Simulation summary

Fe14CoNi (Cmmm) (+2% (001) biaxial strain) was studied in EAM (force field), where its energy relative to the unstrained cell equals 8.974 meV/atom and its mean in-plane stress, positive in tension equals 5.885 GPa.

brookite TiO2 (under uniaxial strain of -0.5% in the [010] direction) was studied in SevenNet-l3i5 (machine-learned potential), where its energy relative to the unstrained cell equals 0.141 meV/atom and its uniaxial stress, positive in tension equals -0.832 GPa.

Within rigid-ion Morse (force field), ZrTiO4 (Pmn21) (-1% biaxial strain in the (001) plane) is found to have an energy relative to the unstrained cell of 2.551 meV/atom and a mean in-plane stress, positive in tension of -3.519 GPa.

Within PET-OMat-S (machine-learned potential), Y3C2Br (P-3m1) (-0.75% (0001) biaxial strain) is found to have an energy relative to the unstrained cell of 1.355 meV/atom and a mean in-plane stress, positive in tension of -1.481 GPa.

FeNbSe4 (Cm) (-0.5% (100) biaxial strain) was studied in PBE+rVV10L (remark: doubtful: it includes the strain energy of another functional's geometry), where its energy relative to the unstrained cell equals 2.683 meV/atom.

Within DFT (PBEsol), α-LiFeO2-type LiInO2 ((001) biaxial strain, ε∥ = +3%, ε⊥ = 0) is found to have an energy relative to the unstrained cell of 17.20 meV/atom and a mean in-plane stress, positive in tension of 8.144 GPa.

4H-SiC (P63mc) ((10-10) biaxial strain, ε∥ = -1.5%, ε⊥ = 0) was studied in PET-MAD-S 1.6+D3(BJ) (machine-learned potential), where its energy relative to the unstrained cell equals 8.183 meV/atom and its mean in-plane stress, positive in tension equals -8.720 GPa.

Within MACE-MPA-0 (machine-learned potential), TiSe2O6 (P21/c) ((001) biaxial strain, ε∥ = +1.6%, ε⊥ = 0) is found to have an energy relative to the unstrained cell of 2.934 meV/atom and a mean in-plane stress, positive in tension of 1.873 GPa.

ordered In0.5Ga0.5N (P3m1) (+2% (0001) biaxial strain) was studied in DFT (PBEsol), where its energy relative to the unstrained cell equals 9.314 meV/atom and its mean in-plane stress, positive in tension equals 5.556 GPa.

Within PET-OMat-S+D3(BJ) (machine-learned potential), ScAl5N6 (C2/m) (under uniaxial strain of +2% in the [010] direction) is found to have an energy relative to the unstrained cell of 4.919 meV/atom and a uniaxial stress, positive in tension of 8.881 GPa.

Fe9CoPt2 (P2/m) ([001]–[010] shear strain: +3.6%) was studied in EAM (force field), where its energy relative to the unstrained cell equals 4.884 meV/atom and its shear stress equals 3.767 GPa.

Within DFT-LDA, wurtzite GaP (+2% (10-10) biaxial strain) is found to have an energy relative to the unstrained cell of 9.164 meV/atom and a mean in-plane stress, positive in tension of 3.643 GPa.